DFT results

Crystal  Space group  Case  Functional  Remark  Calculated E_g [eV]  experiment
Ag2 In1 Ni1  I4/mmm  at the lattice parameters of AuAg₂In  HISS  -  0.00  -
H1 Lu1 Se1 Te1  Pm  -  LDA  -  0.29  -
Ge2Si  P3m1  -  HSE06  -  1.10  -
Mg1 N2 Ti1  R-3m  under an applied pressure of 4.5 GPa  PBEsol  -  0.29  -
K2TlCl3  Immm  +1.5% biaxial strain in the (100) plane, other dimensions held  HSE06  -  4.93  -
Au1 Bi1 O1 Te1  Cmme  -  WC  -  0.00  -
Cd1 S1 Se3 Zn3  P3m1  -  HSE06  -  1.89  -
Mg1 S1 Se1 Sn1  P-4m2  -  GW (G0W0 from r2SCAN)  -  1.15  -
InCuAsO4  I-4  on the lattice of AgCuAsO4  HSE06  doubtful: it relaxed to a cell whose proportions differ from the given one's by over 8%  0.00  -
LiAgGa2S4  I-42m  +2.4% biaxial strain in the (001) plane, other dimensions held  TASK  -  2.45  -
Hf1 Pt2 Se8 Sn1  P2/m  uniaxially strained by +2.4% along [100]  N12-SX  -  0.86  -
Na3TeF  Pm-3m  -2.4% biaxial strain in the (001) plane  HSE12+SOC  -  3.52  -
platinum (Pt)  Fm-3m  biaxially strained by +2.25% in the (111) plane, cell otherwise fixed  HSE06  -  0.00  unstrained Pt (Fm-3m): band gap 0 eV (a metal, no gap)
In2Ga2AsP2Sb  P2  -  HSE06  -  0.61  -
Hf1 N4 V1 Zr2  P-6m2  -  HSE06  -  0.00  -
Co3Ga2B2  Cmmm  on the lattice of Co3Al2B2  HSE06  -  0.00  -